Crystal & Case & Functional & Remark & Result \\
\hline
reaction Al(CH3CH(CH2)CH3)3I* + Cu* → Al(CH3CH(CH2)CH3)2I* + Cu(CH3CH(CH2)CH3)* on Al/Cu-terminated θ-CuAl2(101) & - & rev-vdW-DF2 & - & Al-C bond length in the transition state (breaking bond) 2.82 angstrom; C-Cu bond length in the transition state (forming bond) 2.01 angstrom; magnitude of the TS imaginary frequency with the slab atoms held fixed 43 cm^-1; Bader charge on the adsorbate in the transition state (net) -1.04 e; ZPE correction to E$_a$,fwd 0.00 eV \\
reaction Al(CH3CH(CH2)CH3)3* → Al(CH3CH(CH2)CH3)2* + CH3CH(CH2)CH3* on Al/Ni-terminated NiAl(110) precovered with 1.2 acac per nm² & 1.64 nm² cell, acac: acetylacetonate & rev-vdW-DF2 & the saddle has no imaginary mode on a rigid slab & Al-C bond length in the transition state (breaking bond) 2.91 angstrom; Bader charge on the adsorbate in the transition state (net) 0.09 e; ZPE correction to E$_a$,fwd -0.02 eV \\
the reaction Al(C2H5)2(Cp)* → Al(C2H5)2* + (Cp)* on Al/Ru-terminated RuAl(110) & - & rev-vdW-DF2 & - & Al-C bond length in the transition state (breaking bond) 2.81 angstrom; magnitude of the TS imaginary frequency with the slab atoms held fixed 131 cm^-1; Bader charge on the adsorbate in the transition state (net) 0.01 e; ZPE correction to E$_a$,fwd -0.01 eV \\